Simulation summary

Within r2SCAN+rVV10, the (101) surface of α-cristobalite SiO2 with 4.9 single silanols per nm², after replacing 2.5 OH per nm² with F (surface unit cell of 1.63 nm²) (remark: from a provisional projection) is found to have a pre-modification mean ICOHP of the back bonds to O that survive, at surface Si that becomes bonded to 1 added F of -8.98 eV and a bond-averaged ICOHP for intact back bonds from surface Si with 1 added F to neighboring O, after modification of -9.11 eV.
Within r2SCAN+rVV10, hydroxylated monoclinic HfO2(-111) with 2.3 × 10¹⁴ terminal and 2.3 × 10¹⁴ bridging OH cm⁻², after adsorbing 4.6 × 10¹⁴ HCl cm⁻² (surface unit cell of 1.31 nm²) (remark: from a provisional projection) is found to have a pre-modification mean ICOHP of the back bonds to O that survive, at surface Hf that becomes bonded to 1 added Cl of -4.82 eV and a bond-averaged ICOHP for intact back bonds from surface Hf with 1 added Cl to neighboring O, after modification of -4.40 eV.
Within r2SCAN+rVV10, initially bare C-type (bixbyite) In2O3(111) after HCl adsorption to a surface coverage of 6.8 per square nanometer (surface unit cell of 1.78 nm²) (remark: a rebuilt layer, which a real surface needn't reach; from a provisional projection) is found to have a pre-modification ⟨ICOHP(In–O)⟩ over unbroken backbonds of outward-displaced surface In coordinated by 4 added Cl of -3.94 eV and a mean ICOHP after surface treatment for the intact indium–oxygen back bonds of a lifted surface In attached to 4 added Cl of -3.89 eV.